First-principles data

Task: estimate the r2SCAN result for tetragonal LaNiO2 (space group P4/mmm, #123).
Answer: tensile strain at maximum stress 48 % and ideal tensile strength in the [001] direction 39.2 GPa